Computed values

| Crystal | Space group | System | Theory | Result |
|---|---|---|---|---|
| PrFeCo4 | P-6m2, no. 187 | - | r2SCAN, for the best-conducting or the mean polarisation | energy of the lowest-lying plasmon mode for the most conducting or the mean polarization 8.42 eV |
| Ti2Nb3 | I4/mmm, no. 139 | - | GGA-PBEsol | formation energy per atom 0.06 eV atom⁻¹ |
| ordered CuIn0.5Al0.5Te2 | I-4, no. 82 | temperature: 300 | Boltzmann equation in PBEsol | directionally averaged lattice thermal conductivity κ_l at 300 K from the phonon BTE with PBEsol force constants 8.44 W/m·K; phonon thermal conductivity κ_ph in the direction where it is lowest, from the Boltzmann equation with the PBEsol functional at 300 K 7.82 W/m·K; κ_L,max/κ_L,min at 300 K from the PBEsol phonon BTE 1.12; PBEsol-BTE average phonon linewidth normalized by frequency at 300 K 1.25 %; fraction of lattice thermal conductivity due to wave-like tunneling at 300 K from the Boltzmann transport equation with PBEsol 0.85 % |
| Ti2InN MAX phase | - | - | linear response in r2SCAN | EPC constant λ 0.44 |
| Zr7O11N2 | P1, no. 1 | - | r²SCAN | theoretical band-gap energy 3.64 eV |
| SrLa2Te4 | I-42d, no. 122 | - | r2SCAN+rVV10 | calculated density 6.29 g/cm³; formation energy with respect to competing phases -1 meV/atom; cohesive energy 4.85 eV atom⁻¹ |
| Y3SbSe2 | Immm, no. 71 | - | r²SCAN | calculated density 5.83 g/cm³; formation energy with respect to competing phases 7 meV/atom; cohesive energy 5.14 eV atom⁻¹; DOS at E_F 0.42 per eV per atom |
| Ba6Bi6O17 | Immm, no. 71 | - | r²SCAN | Fermi velocity (RMS average) 4.34 10⁵ m/s; intraband plasma frequency for a-axis polarisation 1.65 eV; unscreened plasma frequency along b 2.35 eV; unscreened plasma frequency along c 1.20 eV |
| Ba2YInSe5 | Cmc21, no. 36 | - | r2SCAN+rVV10 | lattice thermal conductivity along the most conductive direction at 300 K (BTE, r2SCAN) 2.93 W/m·K |
| (31-2) Fe2Pd5 surface | C2/c, no. 15 | - | r²SCAN | γ_surf 1.66 J/m2 |
| Sc3AlO | Pm-3m, no. 221 | - | isotropic Eliashberg theory in PBEsol | superconducting T_c within the isotropic approximation to Eliashberg theory 0.0 K |
| CdIn4Sb4Se | R3m, no. 160 | - | r2SCAN+rVV10 | magnetization M 0.00 μB/atom |
| CrVO4-type GaPO4 | Cmcm, no. 63 | - | HSE | κ_lat (a axis, 300 K, HSE06 BTE) 7.80 W/m·K; BTE-calculated LTC along the b axis at 300 K using HSE06 7.99 W/m·K; HSE06 κ_ph(300 K) along the crystallographic c axis from the Peierls–Boltzmann equation 5.21 W/m·K; phonon mean free path at 50% cumulative lattice thermal conductivity at 300 K (BTE, HSE06) 24.7 nm; mean phonon thermal conductivity κ_ph at 300 K for isotopically pure material (Boltzmann transport, HSE06) 7.04 W/m·K; proportion of heat-carrying phonon scattering due to 4-phonon interactions at 300 K (Peierls-Boltzmann equation, HSE06 hybrid functional) 9.2 % |
| Mg2In2Te5 | P-3m1 | - | r2SCAN+rVV10 | calculated density 5.23 g/cm³; formation energy with respect to competing phases 21 meV/atom; cohesive energy 3.04 eV atom⁻¹ |
| Fe2Ir | I4/mmm, no. 139 | double counting: fixed, bands: r2scan, kelvin: 600, wavelength: 5000 | r2SCAN+DMFT at 600 K with a fixed double counting, paramagnetic, from the conductivity under 0.5 eV | DMFT plasma frequency from the optical conductivity below 0.5 eV 5.44 eV |
| Nd4Sb3 | I-43d, no. 220 | - | r2SCAN+rVV10 | bulk modulus 67 GPa |